Calculated properties

DFT (LDA) run on orthorhombic Ge₂SSe [Pmc2₁], ultrathin sheet, 4L (remark: doubtful) finished: conduction band minimum below the vacuum level = 3.79 eV
DFT (PBE) run on rhombohedral AlInSc₂O₆ [R3], neutral V_O (site 1 of 2), 40-atom host supercell finished: theoretical largest E_g near the Fermi energy = 2.343 eV, theoretical E_LUMO − E_HOMO = 2.343 eV
DFT (PBEsol) run on orthorhombic GaInN₂ [Pmc2₁], neutral V_Ga, 32-atom host supercell finished: net spin magnetization integrated over the cell = 2.998 Bohr magnetons, largest single-site spin moment (m_max) = 0.441 Bohr magnetons
DFT (PBE) run on rhombohedral Zn₄CdS₄Te [R3m], (112̄0) slab, 4.0 Å slab finished: ionisation energy = 5.94 eV